Simulation summary

r²SCAN run on La1 Mg1 Ru1 in Cmce finished: heat of formation = -0.2 eV per atom